PBE0-D3(BJ)//ωB97X-D3(BJ) run on gas-phase dissociation Si(CH2Ph)F3 → SiF3 + CH2Ph (remark: not checked against measurements) finished: bond strength (BDE, 0 K) = 3.59 eV